Sn3Ga2In3 (Immm) by r2SCAN => principal EFG component V_zz at the Ga site -1.44 ×10²¹ V/m², Ga quadrupolar asymmetry parameter η_Q 0.74, unsigned quadrupole coupling constant (QCC) of Ga 5.96 MHz, highest Ga NQR frequency 3.24 MHz